Calculated properties

1. Zn2In2Ga (P4/mbm): r²SCAN density of states at the Fermi energy 0.39 per eV per atom